First-principles data

DFT-r2SCAN predicts that CeNiGe(101̄2) (P6₃/mmc) has an E_vac − EF of 3.24 eV. r2SCAN+U predicts that CuCrF₆ (R3̄) has an elastic modulus (E) of 115 GPa. DFT-r2SCAN gives Cu₃TiO₆(110) (C2/m) a ΔE_OH* (r2SCAN) of 1.05 eV. r2SCAN+rVV10 predicts that Y₃GaTe₂ (C2/m) has an average surface energy γ_avg of the Wulff particle of 0.78 J/m^2, a relative area of the most exposed facet family in the Wulff construction of 64 %, an ECS flatness of 1.003, an elongation ratio of the Wulff shape of 1 and an E_f of a 5 nm nanoparticle of -1.138 eV atom⁻¹. DFT-r2SCAN predicts that Li₃Nb₆O₁₁ (P3̄m1) has an elongation ratio of the Wulff shape of 1, an ECS flatness of 2.36, a relative area of the most exposed facet family in the Wulff construction of 56 %, an average surface energy γ_avg of the Wulff particle of 0.646 J/m^2 and an E_f of a 5 nm nanoparticle of -2.435 eV atom⁻¹. r2SCAN+rVV10 gives AgSbP₂Te₆ (R3̄) a formation energy from the elements of 0.03 eV atom⁻¹. DFT-r2SCAN gives Sm₈RhPd₇Sb₁₆ (I4̄m2) a bulk elastic modulus of 74 GPa. RPBE predicts that ScPtCu2 (Pmmn) (slab: large) (remark: −3.74 eV on another face) has a RPBE adsorption energy difference ΔE_O − ΔE_OOH of -3.21 eV. DFT-r2SCAN predicts that Tm₃As₂S (Immm) has a mean atomic volume of 22.2 Å^3/atom. DFT-r2SCAN gives GaGeO₃ (P3̄1m) (remark: with most of the surface rearranged) an elongation ratio of the Wulff shape of 1, an ECS flatness of 1.06, a relative area of the most exposed facet family in the Wulff construction of 36 %, an average surface energy γ_avg of the Wulff particle of 1.19 J/m^2, an E_f of a 5 nm nanoparticle of -1.702 eV atom⁻¹ and an equilibrium crystal shape (ECS) sphericity Ψ of 0.96. DFT-r2SCAN gives Ca2Pt7AlAs3 (I-4m2) (face: (0 0 1)) a (001) surface energy (lowest-energy termination) of 0.63 J/m^2 and an electron work function ϕ of the (001) facet in its energetically favoured termination of 4.87 eV. r2SCAN+rVV10 predicts that the (100) surface of BaGa4 (I4/mmm) has an E_surf of 0.92 J/m^2. r2SCAN+rVV10 gives ZrCd₇Sb₁₆ (C2) a net magnetization of 0.00 μ_B/atom. r2SCAN+rVV10 predicts that Sr3Pd2Ga9 (Immm) has a theoretical density of 6.61 g/cm³, a signed distance to the hull of all other phases (positive above) of 59 meV/atom, a cohesive energy (E_coh) of 3.57 eV atom⁻¹ and a DOS at EF of 0.34 per eV per atom. derived from HSE06, and from the study of doping limits (r2SCAN, against HSE06's band edges) gives chalcopyrite MgSnAs₂ (I4̄2d) a width of the Fermi-level window between the doping limits of 1.20 eV. DFT-r2SCAN gives a dilute Ag solute in V8C7 (P4332) a V-site substitutional solution enthalpy of Ag of 4.27 eV, a heat of solution of silver on the vanadium sublattice at the solubility limit of 4.27 eV and a misfit volume of substitutional silver on the vanadium sublattice of 4.7 Å3.